## Ca$_2$NbO$_4$ (Pbam, no. 55)
DFT-r2SCAN results
lowest optical vibration at Γ in either order: 103 cm⁻¹
spin-phonon shift at Γ: 35 cm⁻¹